{"compound": "L12 Pd3Au", "method": "GGA-PBEsol", "isotropic shear modulus μ (Hill approximation) [GPa]": 54.88, "Hill-averaged Young's modulus [GPa]": 150.7, "Poisson's ratio (Voigt–Reuss–Hill average)": 0.373, "longitudinal wave speed cL in a polycrystal [km/s]": 4.371, "shear sound speed (polycrystalline) [km/s]": 1.968, "ΘD (elastic) [K]": 267.2}